DFT results

bare α-Al2O3(0001), ordered monolayer of the amine C8H19N (R-NH2 → RNH2*, R = octyl), 2.56 molecules per nm², 1 per cell
functional: optB88-vdW on rev-vdW-DF2 geometries
remark: this kind of calculation missed its lab check; such changes were mostly too negative
work function change upon coating (vacuum level shift, no band bending): -1.84 eV

fcc Ni, point defect W_Ni
functional: GGA-PBEsol
remark: the same calculation in RPBE missed its lab check
triply degenerate eigenvalue of the elastic dipole tensor (> 0 for dilatation of the crystal): 6.6 eV

the gas-phase dissociative ionization e⁻ + CF3CH2OCF2CHF2 → CHF2CF2O + CF3CH2⁺ (rearranged) + 2 e⁻, parent molecule: 1,1,2,2-tetrafluoroethyl 2,2,2-trifluoroethyl ether
functional: ωB97M-V//ωB97X-D3(BJ)
thermochemical onset at 0 K: 12.79 eV

β-Ga2O3, V_O-Mg_Ga, charge 0, spin 1/2, on the O site with 3 Ga at a mean 1.91 Å and the Ga site with 6 O at a mean 2.00 Å, about C1 symmetry, nucleus: Ga with 5 O at 1.91 to 1.98 Å, 3.52 Å from the atom with the most spin
functional: r²SCAN on HSE06 geometries
remark: this charge is never the stable one
⁶⁹Ga nuclear quadrupole coupling eQV_zz/h: 29.6 MHz
Voronoi spin population of the atom: 0.063 electrons

bare monoclinic HfO2(-111), ordered monolayer of the sulfonic acid C6H6O3S (R-SO3H → RSO3* + H*, R = phenyl, H* on a surface anion), 4.58 molecules per nm², 2 per cell
functional: r²SCAN+rVV10 on rev-vdW-DF2 geometries
remark: this kind of calculation missed its lab check; such changes were mostly too negative
work function change upon coating (vacuum level shift, no band bending): -1.59 eV

WCl5 on hydroxylated α-quartz SiO2(0001) with 9.7 geminal (Q2) silanols per nm², 0.70 intact molecules per nm²
functional: RPBE-D3//r²SCAN+rVV10
remark: the same calculation in r2SCAN+rVV10 missed its lab check
adsorption energy (negative if bound): -0.76 eV

diffusion of subsurface C toward the Mo(110) surface, θ_C = 1.8 nm⁻², IS: lowest subsurface minimum at depth ≤ 2.15 Å, FS: lowest on-surface minimum
functional: rev-vdW-DF2
E_a (overall, without ZPE): 1.03 eV
ZPE correction to E_a: -0.04 eV
ν_0(300 °C): 9.2e+12 s⁻¹

pseudomorphic Fe/Rh(110), 3 monolayers
functional: r²SCAN+rVV10
remark: the slab's magnetism may be an artefact
work function (WF): 4.02 eV
shortest distance between the first layer and substrate Rh atoms: 2.54 angstrom
Bader atomic charge averaged over the first layer: 0.36 e
magnitude of the Hirshfeld spin moment per top-layer atom: 3.20 μB
d-band center of the top layer relative to the Fermi level: -1.35 eV

ZrO2:(Al,F) in the polar Pca2₁ phase, 6.25% cation-site Al and 3.12% anion-site F, unstressed, one Zr30Al2O62F2 special quasi-random structure, single-domain, long axis labelled 1, positive 3 along the polarization relative to the fluorite parent phase
functional: r²SCAN
remark: not checked against measurements
d33: -1.9 pm/V
d31: -6.4 pm/V
d32: -2.5 pm/V
d15: -9.0 pm/V
d24: 10.4 pm/V
clamped-film piezoelectric coefficient d33,f along c: -4.16 pm/V

hydrogenated amorphous silicon carbonitride (SiCN:H) with 21% H (modelled as Si46N32C26H28), reaction Si-N + HF → Si-F + H-N of one molecule with one Si-N bond, at one 1.81 Å bond picked for a low transition state, with the attacked Si bonded to 2 N and 2 C, and the leaving N to 3 Si at angles of 95° and 130° to the bond
functional: r²SCAN on r²SCAN+rVV10 geometries
remark: the same calculation in r2SCAN+rVV10 missed its lab check on reaction energies; the glass is a bond-switching model; this glass's gap and easiest reactions may be those of defects
energy of reaction from the separated gas molecule and glass, negative when energetically favored: -1.09 eV

gas-phase reaction [Zn(OMe)2]2 → 2 Zn(OMe)2
functional: ωB97M-V//PBE0-D3(BJ)
remark: not checked against measurements
ΔH_diss(298 K): 168.2 kJ mol⁻¹
Δ_rG (298 K, 1 bar): 120 kJ mol⁻¹
Δ_rG (500 K, 1 bar): 84 kJ mol⁻¹
Δ_rG (700 K, 1 bar): 49 kJ mol⁻¹

a-InGaZnO4 (cooling rate 270 K/ps), O atom (neighbours Ga at 1.86 Å (which has 4 O), Ga at 1.99 Å (5 O), Zn at 2.04 Å (4 O), Zn at 2.47 Å (4 O); 2.45 Å from the defect) at an O vacancy holding one H (charge +1; as H on metal; the missing O was bonded to 1 Ga and 3 Zn; nearest metals Ga at 1.8 Å, Zn at 2.1 Å, Zn at 2.3 Å, Zn at 2.8 Å and Zn at 2.9 Å)
functional: r²SCAN ΔSCF
remark: not checked against measurements; a learned potential made the glass; without the cell's charged background, about 0.2 eV higher per unit of positive charge
oxygen 1s core-level binding energy minus its mean value in the film without defects: 0.41 eV

CH3Cl adsorbed on Cu(111)
functional: optB88-vdW//rev-vdW-DF2
remark: the same calculation in rev-vdW-DF2 missed its lab check
adsorption energy E_ads (negative = bound): -0.37 eV
ΔE_form with CH4, HCl and H2 gases as the energy reference: 0.45 eV

amorphous indium-zinc oxide (1:1 In:Zn), O atom (bonded to 2 In and 2 Zn; 3.06 Å from the defect) at an O vacancy (charge +2; the missing O was bonded to 4 In; nearest metals In at 2.1 Å, In at 2.3 Å, In at 2.3 Å, In at 2.6 Å and Zn at 3.0 Å)
functional: LAK on r²SCAN geometries
remark: such values missed their lab check; a learned potential made the glass
NQCC C_Q for ¹⁷O: 2.92 MHz

amorphous In-Ga-Zn-O (In:Ga:Zn = 2:1:3), O atom (bonded to 3 In and 1 Zn; 2.66 Å from the defect) at an O vacancy (charge +2; the missing O was bonded to 2 In and 1 Zn; nearest metals Zn at 2.1 Å, In at 2.2 Å, In at 2.3 Å, In at 3.3 Å and Zn at 3.5 Å)
functional: LAK on r²SCAN geometries
remark: such values missed their lab check; a learned potential made the glass
NQCC C_Q for ¹⁷O: -1.89 MHz

isolated neutral V–In atom pair, spin treatment: unrestricted, state: lowest found
functional: scalar-relativistic r²SCAN
net number of unpaired electrons at 0.25 Å: 2
net number of unpaired electrons at 0.3 Å: 2
net number of unpaired electrons at 0.35 Å: 2
net number of unpaired electrons at 0.4 Å: 2
net number of unpaired electrons at 0.45 Å: 2
net number of unpaired electrons at 0.5 Å: 4